crystal  symmetry  method  formation energy [eV/atom]
Hf₂Cu₃NaO₆  C2/m  r2SCAN meta-GGA  -2.29